DFT results

formula & symmetry & functional & remark & energy of mixing from Ni2AgSn4 and Ni2PdSn4 in the R-3m structure [meV/atom] \\
\hline
Ni4AgPdSn8 & C2/m & DFT-LDA & doubtful: it includes the strain energy of another functional's geometry & -0.378 \\